DFT results

TASK predicts that O vacancy close to the Si(001)/HfSiO4 interface (HfSiO4 on the top face of Si(001), site bonded to 1 Hf plus 1 Si in the amorphous HfSiO4, 5.6 Å from interface 1) (remark: one site in one model; one charge is only metastable; the same calculation in HSE06 missed its lab check) has an Et − Ev (+1/0), Si of -0.58 eV. r2SCAN gives a near-interface Si vacancy in Si4O5N2/Si(001) (Δz = 3.4 Å into Si from interface 1, site with coordination 4 (all Si)) (remark: one site in one model; one charge is only metastable; a nearby site is lower; a lower state of another sort isn't counted; a broken-symmetry spin state; the same calculation in HSE06 missed its lab check) an Et − Ev (+1/0), Si of -0.10 eV. r2SCAN gives a silicon vacancy near the interface between SiO2 and Si(001) in model 3 (Δz = 7.6 Å into Si from interface 1, site with coordination 4 (all Si)) (remark: one site in one model; one charge is only metastable; the same calculation in HSE06 missed its lab check) an Et − Ev (+2/+1), Si of -0.37 eV.